Computed values

Task: estimate the r2SCAN+rVV10 result for a free-standing (100) slab of polar orthorhombic (Pca21) HfO2 with 6 cation layers (polar axis c, with 1 × (O added as a peroxide) on each face per 25 Å² cell) (remark: not checked against measurements).
Answer: mean cation Bader charge in cation layer 1 (counted from the surface, mean of both faces) 2.61 e, mean cation Bader charge in cation layer 2 (counted from the surface, mean of both faces) 2.66 e and mean cation Bader charge in cation layer 3 (counted from the surface, mean of both faces) 2.66 e

Task: estimate the r2SCAN+rVV10 result for an antipolar Pbca Hf0.5Zr0.5O2 (211) slab in vacuum (3 cation layers) (indexed on a 10.0 × 5.2 × 5.1 Å cell, Hf and Zr in alternate planes, bare) (remark: not checked against measurements).
Answer: mean cation Bader charge in cation layer 1 (counted from the surface, mean of both faces) 2.64 e and mean cation Bader charge in cation layer 2 (counted from the surface, mean of both faces) 2.67 e

Task: estimate the r2SCAN+rVV10 result for a free-standing (101) slab of polar orthorhombic (Pca21) ZrO2 with 8 cation layers (polar axis c, 1×2 cell, with 3 × (OH⁻ added on the positive face and H⁺ added on the negative face) per 74 Å² cell) (remark: not checked against measurements).
Answer: mean cation Bader charge in cation layer 1 (counted from the polarization's positive face) 2.63 e, mean cation Bader charge in cation layer 2 (counted from the polarization's positive face) 2.66 e, mean cation Bader charge in cation layer 3 (counted from the polarization's positive face) 2.68 e, mean cation Bader charge in cation layer 4 (counted from the polarization's positive face) 2.68 e, mean cation Bader charge in cation layer 5 (counted from the polarization's positive face) 2.68 e and mean cation Bader charge in cation layer 6 (counted from the polarization's positive face) 2.67 e